## HCOOH adsorbed on bare cubic TaN(100), distorted, coverage 0.65 per nm², intact
rev-vdW-DF2 results
remark: the thin slab distorts; the surface is metastable, as it has a lower form; at best metastable, as a reacted form is lower in r2SCAN+rVV10
minimum O-Ta distance between adsorbate O and surface Ta: 2.10 Å

## clean Ta(110) surface with adsorbed CH3CO2H, associative (non-dissociative) adsorption at 0.81 nm⁻²
rev-vdW-DF2 results
remark: at best metastable, as a reacted form is lower in r2SCAN+rVV10
minimum O-Ta distance between adsorbate O and surface Ta: 2.13 Å